DFT results

Calculations on a neutral N interstitial in Ca2Pt3Zn (space group R-3m) (24-atom cell, from the pure elements) with HSE06 (remark: doubtful: it includes the strain energy of another functional's geometry) yield a defect formation enthalpy ΔH_f of 2.2 eV.
With r2SCAN, we obtain for a neutral Ag antisite on the Al site (AgAl) (site 2 of 3) in monoclinic Y-Ag-Al compound YAg7Al5 (space group C2) (26-atom cell, from the pure elements) a defect formation enthalpy ΔH_f of 0.4 eV.
With r2SCAN, we obtain for a neutral Hf antisite on the Al site (HfAl) in trigonal Hf-Co-Al compound HfCoAl (space group P31m) (27-atom cell, from the pure elements) a defect formation enthalpy ΔH_f of 1.1 eV.
Calculations on a neutral C-on-N antisite (site 1 of 2) in Hf5ZrC4N2 (space group P3m1) (48-atom cell, from the pure elements) with HSE06 (remark: doubtful: it includes the strain energy of another functional's geometry) yield a defect formation enthalpy ΔH_f of 1.6 eV.
With PBEsol, we obtain for a neutral La interstitial in La2Cu6P3 (space group P31m) (33-atom cell, from the pure elements) a defect formation enthalpy ΔH_f of 3.7 eV.
With r2SCAN, we obtain for a neutral vacancy on the Nb sublattice (VNb) (site 2 of 4) in triclinic Nb-W compound Nb4W3 (space group P1) (35-atom cell, W-rich) a defect formation enthalpy ΔH_f of 4.2 eV.
With PBEsol, we obtain for a neutral vacancy on the Mn sublattice (VMn) in trigonal cesium sodium manganese hydride (Cs2NaMnH6) (space group P-3m1) (60-atom cell, from the pure elements) a defect formation enthalpy ΔH_f of 2.0 eV.
With rev-vdW-DF2, we obtain for a neutral vacancy on the Se sublattice (VSe) (site 1 of 4) in monoclinic Hf3TaS4Se4 (space group Cm) (24-atom cell, from the pure elements) (remark: doubtful: it includes the strain energy of another functional's geometry) a defect formation enthalpy ΔH_f of 3.6 eV.
With r2SCAN, we obtain for a neutral Te antisite on the Br site (TeBr) in tetragonal Tl5Te2Br (space group I4/mcm) (32-atom cell, from the pure elements) a defect formation enthalpy ΔH_f of 1.6 eV.
Calculations on a neutral S antisite on the Se site (SSe) (site 5 of 7) in trigonal In8Se7S (space group P3m1) (48-atom cell, from the pure elements) with LDA (remark: doubtful: it includes the strain energy of another functional's geometry) yield a defect formation enthalpy ΔH_f of -0.2 eV.
Calculations on neutral He at an interstitial site (He_i) in tetragonal AcZn2PN4 (space group I-42m) (32-atom cell, from the pure elements) with LAK (remark: doubtful: it includes the strain energy of another functional's geometry) yield a defect formation enthalpy ΔH_f of 2.0 eV.
Calculations on a neutral As interstitial in La4BiAs2 (space group P21/m) (28-atom cell, from the pure elements) with optB88-vdW (remark: doubtful: it includes the strain energy of another functional's geometry) yield a defect formation enthalpy ΔH_f of -0.8 eV.